DFT results

* NiIrHf2 (P4/mmm): rSCAN calculated band gap 0.00 eV
* AlScBiN3 (P3m1): DFT-PBE (remark: doubtful: the gap is so narrow that the bands may be crossed or inverted) calculated band gap 0.05 eV
* Al2GaInS6 (P-3m1): HSE06@PBE calculated band gap 1.74 eV
* ZrNbO4 (P-4m2), +0.5% (100) biaxial strain: DFT-PBE calculated band gap 0.00 eV
* In4PSb3 (P3m1): vdW-DF2 calculated band gap 0.00 eV
* InCu2ScO4 (C2/m): SCAN calculated band gap 1.46 eV
* ZrHfSe4 (C2/m): DFT-r2SCAN calculated band gap 0.43 eV
* Ge5Si7 (P3m1), -1% uniaxial strain along [1-100]: GFN1-xTB (tight binding) (remark: doubtful: so small a gap may close between the k-points) calculated band gap 0.08 eV